Simulation summary

Formula & Case & Functional & Remark & Relative weight of the specified vibration in the band [%] \\
\hline
Q³ α-cristobalite SiO$_{2}$(101) surface (4.9 SiOH nm⁻²) & band of the bend of OH bonded to Hf and Si (mixed with the Si-O stretch of OH bonded to Si; bend of OH bonded to Si; the higher in wavenumber of 2 such; 2 modes per cell) at the reacting site before the step Hf-O-H* + HfCl4 → Hf-O-HfCl3* + HCl (earlier: HfCl4 binds at O-H and loses Cl as HCl, then H2O replaces the grafted group's Cl with OH, releasing HCl (three times)), cell area 1.6 nm² & r2SCAN+rVV10 & - & 34 \\
hydroxylated (0001) surface of α-Al$_{2}$O$_{3}$ at a bridging OH coverage of 15.3 nm⁻² & band of the rock of CH2 bonded to C and Ru (mixed with the twist of CH2 bonded to C and Ru; the 2nd highest in wavenumber of 3 such; one mode per cell) at the reacting site after the step Ru(dmbd)(CO)3 → Ru(dmbd)(CO)2* + CO (dmbd = 2,3-dimethylbutadiene), cell area 1.4 nm² & r2SCAN+rVV10 & the product may have lower forms & 42 \\
clean Ir(111) surface & band of the scissor of CH2 bonded to C and Ir (one mode per cell) at the reacting site after the step ZnEt2 → ZnEt* + Et*, cell area 1.0 nm² & r2SCAN+rVV10 & noisy force constants; the product may have lower forms & 74 \\